PBEsol run on OH-terminated α-cristobalite SiO2(101) with 4.9 single Si-OH groups per nm², band of the Si-O stretch of O bonded to B and Si (mixed with the bend of OH bonded to Si; motion of the slab's own bonds; one mode per cell) at the reacting site after the step O-H* + BCl3 → O-BCl2* + HCl, 1.6 nm² cell (remark: not checked against measurements; the product may have lower forms) finished: surface-normal component of the infrared intensity per cell = 190 km/mol